DFT results

Calculations on a Si dangling bond (backed by two Si and one O) near the interface of HfO2/SiO2 on Si(001) (0.5 Å into the Si from interface 4, the lower (001) face of Si against SiO2, total charge +1, reaction: Si-H → bare Si + H on a nearby anion) with HSE (remark: one path at one site in one model; the products have a lower arrangement; this method missed its lab check) yield an energy of the final state relative to the neutral passivated site alone and a hole at the valence edge of Si of 2.03 eV.